We ran HSE06 on BiAs3Se6 in P21/m and found that its volume is 26.9 Å³/atom.
When Sc5Pt4Sn in P4/mmm (uniaxially strained by +2.4% along [100], zero transverse strain) is calculated with PBEsol, the calculated band gap is 0.00 eV.
When MgHg4S4Te in I-4m2 is calculated with r²SCAN, the density is 6.642 g/cm³, the mean distance to the nearest neighbour is 2.571 Å, the lattice constant a is 4.277 Å, the lattice constant c is 29.58 Å and the mean distance from the Hg site to its 4 nearest neighbours is 2.639 Å.
When YNi2Al3 in P6/mmm is calculated with PBE, the energy of formation is -0.66 eV/atom.